Calculated properties

gaseous AlFBr (name: bromofluoroaluminium) was studied in ωB97M-V without VV10//ωB97X-D3(BJ), where its dipole moment equals 1.80 D.

the Si(NHSiH3)2(OH)-OSiH3 + HF2⁻ reaction in water (Si–O cleavage, silicon oxynitride cluster model) (3 further explicit waters, etchant at 1 mol/L, associative path) was studied in LC-ωPBE-D3(BJ)/SMD//B3LYP-D4 (remark: this method missed its lab check; the change with temperature is unreliable), where its log₁₀(k_TST/s⁻¹) per bond (80 °C, [etchant] = 1 M) equals 2.7.

Ti(0001) with a single Ti adatom was studied in transition-state theory on RPBE with PBEsol's prefactor (remark: the same calculation in r2SCAN+rVV10 missed its lab check on barriers), where its single-path hopping rate in the most favorable direction at 25 °C equals 5.2e+10 s⁻¹.

the In(OH)2(H2O)–AsH2 molecule in water (before any attack on the bond shown by the dash) was studied in B3LYP-D4/C-PCM, where its In–As_LG distance (LG: leaving group) equals 2.590 Å.

Within DFT (PBEsol), a Ge_Ru center in B2 ruthenium aluminide [Pm-3m, cubic] (remark: not checked against measurements) is found to have a V_rel of 3.4 Å3, a rate of change of formation energy with (001) in-plane biaxial tensile strain of -49 meV/% and a ∂E_form/∂ε for [100] uniaxial loading with free lateral relaxation, tensile strain positive of -17 meV/%.

Within r2SCAN+rVV10, B:Hf0.5Zr0.5O2 in the antipolar Pbca phase, 6.25 cation% B, with compensating V_O on 1.56% of O sites (stress-free, one quasi-random Hf15Zr15B2O63 cell) is found to have a mean Bader net atomic charge on boron of 2.42 e, a mean Bader net atomic charge on hafnium of 2.73 e, a mean Bader net atomic charge on zirconium of 2.69 e and a mean Bader net atomic charge on oxygen of -1.37 e.

A Mo atom (in F5Mo; bonded to 5 F, and to Ru of the surface) of the adsorbed product of the step MoF6 → MoF5* + F* on uncovered (0001) face of ruthenium (coverage 0.99 per nm²) was studied in r2SCAN+rVV10 (remark: the product may have lower forms), where its shortest Mo–F bond length equals 1.84 Å, its longest Mo-F bond distance equals 2.11 Å, its adsorbate–substrate bond distance d(Mo–Ru) equals 2.22 Å and its vertical position with respect to the top non-H surface atom prior to adsorption equals 2.2 Å.

Within r2SCAN+rVV10 on rescaled rev-vdW-DF2 geometries, S in place of one Si atom in the top plane of the Si-terminated IrSi(011) surface (axes b < a < c) (remark: the same calculation in rev-vdW-DF2 missed its lab check on pure metals; reference state: a whole plane shifted sideways, so it may depend on the slab's size) is found to have a segregation energy relative to the equivalent site 4.5 Å below the surface (negative if this site is favored) of -1.64 eV.